| crystal | symmetry | method | result |
|---|---|---|---|
| K2NaZnF6 | #87 | GGA-PBEsol | min. optical phonon freq. at Γ (imag. as negative) 21.86 cm⁻¹ |
| Zn3STe2 | #44 | PET-OMAD-S (machine-learned potential) | formation enthalpy -0.51 eV atom⁻¹ |